Calculated properties

* antiferrodistortive strontium titanate, Re incorporated on the Ti sublattice, charge +2, spin 1/2, about C1 symmetry, nucleus: Sr with 12 O at 2.64 to 2.94 Å, 3.43 Å from the atom with the most spin: DFT-HSE06 (remark: some of the distortion may be the host's own; the isotropic part lacks core polarization) isotropic hyperfine interaction constant A_iso for ⁸⁷Sr -0.51 MHz, ⁸⁷Sr anisotropic hyperfine coupling b (A∥ = a + 2b) -0.13 MHz